Calculations on polar orthorhombic HfO₂ (space group 29) with a cation-site C fraction of 3.12% (cell and ions relaxed to zero stress, single Hf₃₁CO₆₄ SQS cell, single-domain state, 1 along the long axis, 3 along P measured from the fluorite phase) with LDA (remark: not checked against measurements) yield a d33 of -1.7 pm/V, a d31 of -1.5 pm/V, a d32 of -1.8 pm/V, a d15 of -1.6 pm/V, a d24 of 6.8 pm/V and an effective d33,f of a film clamped by its substrate, along c of -2.86 pm/V.
With DD-RSH-CAM, we obtain for an O dopant on a Se site (OSe) in 2H-tungsten diselenide (P6₃/mmc) a distance between O and its nearest neighbor W in the 0 charge state of 2.06 Å and an oxygen displacement from the lattice site in the 0 charge state of 0.65 Å.
With HSE06, we obtain for a silicon–germanium divacancy (VSi–VGe) in zinc-blende Si₀.₅Ge₀.₅ (an ordered alloy, charge -1, spin 1/2, about C1 symmetry, nucleus: Si with 3 Ge at 2.47 to 2.61 Å and 2 Si at 2.78 to 2.82 Å, 4.41 Å from the atom with the most spin) (remark: the ground state is unsure; sensitive to the k-mesh) a spin-up minus spin-down electron count in the atom's Voronoi cell of 0.012 electrons, a s-orbital spin population in the atom's PAW sphere of 0.005 electrons and a PAW-sphere p spin population of the atom of 0.001 electrons.
Calculations on the reaction HfCl4 → HfCl3* + Cl* at a full inhibitor layer of acetylacetone (enol) (bound by Hacac → C5H7O2* + ½ H2; 2.7 per nm²) on clean (110) facet of W (cell footprint 1.48 nm²) with r2SCAN+rVV10 (remark: not checked against measurements) yield a ΔE_rxn (separated reactants → adsorbed products) of -0.23 eV.
With harmonic transition-state theory on optB88-vdW//rev-vdW-DF2, we obtain for the conversion of (acac)Al(CH₃CH(CH₂)CH₃)2* to (acac)Al(CH₃CH(CH₂)CH₃)* plus CH₃CH(CH₂)CH₃* on CoAl(110) terminated by both Al and Co atoms (acac: acetylacetonate) (remark: the same calculation in rev-vdW-DF2 missed its lab check on barriers; the program warned about an electronic state; an earlier saddle may be higher) a log10 kf(200 °C) in s⁻¹ of 4.2, a log10 kf(300 °C) in s⁻¹ of 5.7, a log10 kf(400 °C) in s⁻¹ of 6.8, a base-10 logarithm of the per-site reverse rate constant in s⁻¹ at 300 °C and unit coverages of -0.4 and a reactive sticking coefficient at 300 °C (log10) of 0.0.
With LAK with a full core hole on r2SCAN geometries, we obtain for an O atom (of a hydroxyl; neighbours Ga at 1.87 Å (which has 4 O), Zn at 1.98 Å (4 O); H at 0.987 Å; 0.99 Å from the defect) at interstitial H (charge +1; as a hydroxyl; nearest metals Zn at 2.4 Å, Ga at 2.4 Å, In at 2.4 Å, Ga at 2.8 Å and In at 2.8 Å) in amorphous In-Ga-Zn oxide (In:Ga:Zn = 1:2:1) (1 eV broadening, energy scale calibrated to ZnO's measured peak) (remark: such values missed their lab check; a learned potential made the glass) an oxygen K-edge XAS onset (0.25 Mb cross-section threshold) of 533.87 eV, a spectral centroid Ec of the oxygen K-edge absorption in the range 528 to 548 eV of 539.59 eV, a position of the 1st of 2 absorption peaks at the O K edge of 537.6 eV and a hν at the 2nd of 2 O K-edge absorption maxima of 541.8 eV.
With LAK on r2SCAN geometries, we obtain for a Ga atom (bonded to 4 O and 1 H; to 5 O without the defect; 1.83 Å from the defect) at an O vacancy holding one H (charge +1; as H on metal; the missing O was bonded to 1 In, 1 Ga and 1 Zn; nearest metals Zn at 1.9 Å, Ga at 2.0 Å, In at 2.2 Å, Ga at 2.6 Å and Ga at 2.9 Å) in amorphous InGaZnO4 (remark: such values missed their lab check; a learned potential made the glass) a quadrupole interaction constant C_Q of the ⁷¹Ga nucleus of -12.8 MHz.
With r2SCAN+rVV10, we obtain for polar orthorhombic (Pca21) HfO2 with Y on 3.12% of the cation sites, Sc on 3.12% of the cation sites and compensating vacancies on 1.56% of the O sites (stress-free, one quasi-random Hf30YScO63 cell) a volume per cation of 33.34 Å³ and a mean displacement of the anions along the polar axis from the cubic fluorite positions of 0.272 Å.
Calculations on a Ga atom (bonded to 5 O; 2.95 Å from the defect) at an O vacancy holding one H (charge -1; as H on metal; the missing O was bonded to 2 Ga and 2 Zn; nearest metals Ga at 1.3 Å, Zn at 1.8 Å, Zn at 2.1 Å, Zn at 3.2 Å and Zn at 3.4 Å) in amorphous gallium-zinc oxide (1:1 Ga:Zn) with r2SCAN (remark: not checked against measurements; a learned potential made the glass; metals trap two of the electrons, and in HSE06 such forms are almost never as stable as charge +1; without the cell's charged background, about 0.2 eV higher per unit of positive charge; with the core hole its sign may differ) yield an initial-state contribution to the Ga 1s binding energy shift from the average over Ga atoms in the defect-free film of -0.38 eV and a change in the atom's initial-state Ga 1s binding energy on introducing the defect of -0.04 eV.
Calculations on gaseous MoBr5 (name: molybdenum pentabromide) with ωB97X-D3(BJ) yield a Mo Hirshfeld charge of 0.52 e, an algebraically smallest Hirshfeld charge of an individual bromine atom of -0.13 e, a maximum Hirshfeld atomic charge q_max(Br) of 0.01 e, a spin population (Hirshfeld) of the molybdenum atom of 0.85, a minimum Hirshfeld atomic spin population ρs(Br) of -0.01 and a max. Hirshfeld spin on any one Br atom of 0.04.
Calculations on a surface Pd atom (bonded to 9 Pd, and to Si of the adsorbate; 0.1 Å above the adsorbate-free surface's top heavy atom) beside the adsorbed product of the step SiMe3(NMe2) → SiMe3* + NMe2* on uncovered (111) face of palladium (coverage = 0.95/nm2) with r2SCAN on r2SCAN+rVV10 geometries (remark: the product may have lower forms) yield an atoms-in-molecules (AIM) charge on Pd in the ground state of -0.47 e and an atoms-in-molecules (AIM) charge on Pd with the core vacancy present and its charge counted of -0.22 e.
Calculations on an O atom (of a hydroxyl; neighbours In at 2.08 Å (which has 6 O), In at 2.18 Å (5 O); H at 0.995 Å; 1.0 Å from the defect) at interstitial H (charge -1; as a hydroxyl; nearest metals In at 2.5 Å, Ga at 2.5 Å, In at 2.6 Å, In at 2.6 Å and In at 2.9 Å) in amorphous In-Ga oxide (In:Ga = 2:1) with r2SCAN (remark: such values missed their lab check; a learned potential made the glass; it may ionize in a larger cell; metals trap two of the electrons, and in HSE06 such forms are almost never as stable as charge +1; includes a lasting rearrangement of the glass) yield a C_Q (e²qQ/h) of ¹⁷O of -4.08 MHz and an EFG tensor asymmetry of 0.67.
Calculations on the gas-phase ion-pair formation e⁻ + BMe2(PH3) → BMe2⁻ + PH3⁺ + e⁻ with CCSD(T)//ωB97X-D3(BJ) (remark: not checked against measurements) yield a thermochemical threshold at 0 K of 10.53 eV.
Calculations on a free-standing (101) film of 5 cation layers cut from tetragonal (P42/nmc) Hf0.5Zr0.5O2 (indexed on a 3.6 × 3.6 × 5.2 Å cell, Hf and Zr in alternate planes, at +1.5% biaxial strain, bare) with r2SCAN+rVV10 (remark: this method missed its lab check; it may have no barrier to the lower form; only metastable) yield a (d_1,2 − d_bulk)/d_bulk for cation planes numbered from the +P face of -1.1 %, a (d_2,3 − d_bulk)/d_bulk for cation planes numbered from the +P face of -0.2 %, a (d_3,4 − d_bulk)/d_bulk for cation planes numbered from the +P face of 0.0 % and a (d_4,5 − d_bulk)/d_bulk for cation planes numbered from the +P face of -1.0 %.
Calculations on a Ni vacancy (VNi) in Ni₂Al₃ (P3̄m1) with r2SCAN + transition-state theory with r2SCAN vibrations (remark: this method missed its lab check on diffusion in compounds) yield a lg D of the defect itself, ⊥ c, 300 °C, D in cm² s⁻¹ of -24.3.
With DD-r2SCAN, we obtain for N in an interstitial position (Nᵢ) in baddeleyite-type hafnium oxide (total spin moment of 0 μB in the +1 charge state and 1 μB in the 0 charge state, with a metastable structure in the 0 charge state) (remark: depends on the cell's size; from an extrapolated curve; such values missed their lab check) an E_rel (q = 0, from the q = +1 geometry) of 0.79 eV and a Huang–Rhys factor S for relaxation in charge state 0 from the geometry of charge state +1 of 20.
Calculations on H* on Mo(110) with rev-vdW-DF2 (remark: this method missed its lab check) yield a formation energy relative to H₂(g) of -0.70 eV.
Calculations on single Ir atom on unsupported 1H-phase WSe₂ monolayer with one W atom removed with rev-vdW-DF2 on r2SCAN+rVV10 geometries (remark: not checked against measurements; leaving the opening costs more) yield a permeation barrier across the sheet, referenced to the lowest-energy site of 4.40 eV.
With r2SCAN+rVV10, we obtain for the etch step *TiCl + *Cl → TiCl2(g) (the Ti is an adatom, and takes Cl from the terrace) on Ti(0001) with 5.1 Cl per nm² on its terrace (1.19 nm² cell) (remark: not checked against measurements; r2SCAN+rVV10's magnetism here may be an artefact) a reaction energy excluding product desorption of -0.11 eV and a ΔE_reaction (product adsorbed, most stable form found) of -0.24 eV.
With ωB97M-V/SMD//B3LYP-D4, we obtain for the first intermediate in the aqueous cleavage of the Si-O bond of Si(OH)2F-OSi(OH)3 (a cluster model of SiO2) by water (helped by NH4⁺) (3 further explicit waters, etchant at 1 mol/L, associative path; at this point: adduct) a Wiberg bond index (WBI) for the Si-O bond to the departing group of 0.69, a charge of the central Si in Knizia's intrinsic atomic orbital scheme of 1.94 e and an IAO-derived partial atomic charge on the O being displaced of -1.02 e.
With ωB97M-V//r2SCAN+rVV10, we obtain for tricarbonyl(2,3-dimethylbutadiene)ruthenium adsorbed on non-crystalline Si₃N₄ with 4.3 surface NH₂ and 4.3 surface NH per square nanometer (cell footprint 1.16 nm²) (remark: not checked against measurements; one patch of a glass that a learned potential made; the slab has a lower form) a ΔE_ads for the molecularly adsorbed state (negative = stable) of -0.84 eV.
With r2SCAN+rVV10, we obtain for tricarbonyl(trimethylenemethane)ruthenium adsorbed on a full inhibitor layer of N,N-dimethylaniline (bound by PhNMe2 → C8H10N* + ½ H2; 2.2 per nm²), less one molecule per cell, on clean TiN(100) surface (cell footprint 1.78 nm²) (remark: its electronic state is in doubt) a nearest-neighbor distance from the molecule's O to surface Ti of 2.40 Å, a height of the precursor Ru atom above the topmost heavy atom of the undisturbed layer of -0.6 Å and a Bader charge of the adsorbate of -0.11 e.
Calculations on the surface reaction CHNH(a) → HCN(a) + H(a) on the Si termination of HfSi(210) (unit cell axes b < c < a) with optB88-vdW//rev-vdW-DF2 (remark: not checked against measurements) yield an energy change of the surface reaction, each species adsorbed on its own of 0.28 eV.
Calculations on C2 adsorbed on the Al-terminated RuAl(100) surface with rev-vdW-DF2 yield a minimum bond length from adsorbed-species carbon to surface aluminum of 1.97 Å and a length of the C–C bond in the adsorbed state of 1.29 Å.